Computed values

| formula | case | theory | maximum dynamically screened moment of a d shell in the paramagnetic state [μ_B] | largest instantaneous d-shell magnetic moment [μ_B] |
|---|---|---|---|---|
| chalcopyrite AlCuSe2 | substitutional ruthenium impurity at the aluminum site (Ru_Al), site fraction 1/10 | PBEsol+DMFT | 0.905 | 1.618 |